Calculations on La2NiO2 [I4/mmm] with HSE06 hybrid DFT (remark: doubtful: the cell is unstable against strain in DFT) yield a C44 of 54.95 GPa, a Poisson's ratio (Hill) of 0.265, a polycrystalline longitudinal elastic wave velocity v_l of 4.930 km/s, a S-wave velocity of the polycrystalline material of 2.788 km/s and a θ_D from elastic constants of 357.1 K.
With DFT (PBEsol), we obtain for PtPdAl2 [Fm-3m] a C44 of 90.39 GPa, a Poisson's ratio (Hill) of 0.377, a polycrystalline longitudinal elastic wave velocity v_l of 4.952 km/s, a S-wave velocity of the polycrystalline material of 2.202 km/s and a θ_D from elastic constants of 305.6 K.